Simulation summary

Compound  Symmetry  System  Method  Mean radial displacement of the defect's first coordination shell (positive outward) [Å]  Maximum host-atom displacement Δr_max [Å]
ordered InP0.5As0.5  I-42d  neutral point defect P_In, 32-site supercell  GGA-PBEsol  -0.154  0.197